DFT results

1. clean Ru(0001) surface, surface Ru atom (bonded to 9 Ru, and to Hf of the adsorbate; level with the adsorbate-free surface's top heavy atom) beside intact adsorbed HfCp2Cl2, coverage 0.99 per nm²: r²SCAN on r²SCAN+rVV10 geometries (remark: at best metastable, as a reacted form is lower) Bader effective charge of ruthenium in the ground state -0.30 e, Bader atomic charge q(Ru) in the core-hole final state, hole charge counted -0.56 e
2. clean RuAl(110), surface Ru atom (bonded to 6 Al and 4 Ru, and to N of the adsorbate; 0.2 Å above the adsorbate-free surface's top heavy atom) beside intact adsorbed SiMe3(NMe2), coverage 1.00 per nm²: r²SCAN on r²SCAN+rVV10 geometries Bader effective charge of ruthenium in the ground state -1.47 e, Bader atomic charge q(Ru) in the core-hole final state, hole charge counted -1.33 e